Computed values

[LDA] KAgO₂ (C2/c) (remark: doubtful: it includes the strain energy of another functional's geometry): E_form = -0.9 eV atom⁻¹
[HSE06] Hf₃TaP₄ (P3m1): E_form = -1.3 eV atom⁻¹
[PBEsol] Au₂Al (I4/mcm): E_form = -0.3 eV atom⁻¹ [measured: Au2Al (γ): formation enthalpy -104.7 kJ/mol, or -0.3617 eV/atom]
[r²SCAN+D3(BJ)] In₄P₂BiSb (P3m1) (remark: doubtful: it includes the strain energy of another functional's geometry): E_form = -0.2 eV atom⁻¹
[MACE-MPA-0+D3(BJ) (machine-learned potential)] MgAl2S4 (R-3m): E_form = -1.3 eV atom⁻¹
[PBEsol+D3(BJ)] AuIn (P1̄): E_form = -0.2 eV atom⁻¹ [measured: AuIn (phase not stated): formation enthalpy -10.8 kcal/mol (298.15 K)]
[LDA] Mg₂PbSnSe₄ (P2/m) (remark: doubtful: it includes the strain energy of another functional's geometry): E_form = -0.8 eV atom⁻¹
[PET-OMAD-S (machine-learned potential)] Na₂AuH₅ (I4mm): E_form = -0.1 eV atom⁻¹